DFT results

HSE06, corrected for spin-orbit coupling run on triclinic NbI₅ (niobium(V) iodide) (#2) finished: calculated least direct gap = 1.53 eV
B3LYP run on wolframite-type manganese(II) molybdate (#13) finished: calculated least direct gap = 3.13 eV